Computed values

DD-PBE0 on HSE06 geometries run on wurtzite AlN, Cr at the Al position (Cr_Al), charge -1, spin 2, about C3v symmetry, nucleus: Cr with 4 N at 2.03 to 2.07 Å, part of the defect and with the most spin (remark: not checked against measurements) finished: CQ(⁵³Cr) = -49.4 MHz
r²SCAN on HSE06 geometries run on ordered Hf0.5Zr0.5O2 in Pc, no. 7, Cr at the Hf position (Cr_Hf), polar orthorhombic phase, Hf and Zr in alternate (001) planes, charge 0, spin 1, about C1 symmetry, nucleus: Cr with 6 O at 1.79 to 2.15 Å, part of the defect and with the most spin (remark: not checked against measurements) finished: CQ(⁵³Cr) = 23.0 MHz
PBEsol on HSE06 geometries run on C in Fd-3m, Cr on C's site, charge -1, spin 1/2, about D2d symmetry, nucleus: Cr with 12 C at 1.78 to 2.57 Å, part of the defect and with the most spin (remark: not checked against measurements) finished: CQ(⁵³Cr) = -21.2 MHz
DD-PBE0 on HSE06 geometries run on zinc blende Si0.5Ge0.5 in F-43m, no. 216, Cr at the Si position (Cr_Si), an ordered alloy, charge -1, spin 3/2, about C3v symmetry, nucleus: Cr with 4 Ge at 2.45 to 2.46 Å, part of the defect and with the most spin (remark: not checked against measurements; may be spin-contaminated) finished: CQ(⁵³Cr) = 30.1 MHz
DD-PBE0 on HSE06 geometries run on anatase TiO2 in I41/amd, Cr on Ti's site, charge 0, spin 1, about C2v symmetry, nucleus: Cr with 6 O at 1.77 to 2.06 Å, part of the defect and with the most spin (remark: not checked against measurements) finished: CQ(⁵³Cr) = 25.3 MHz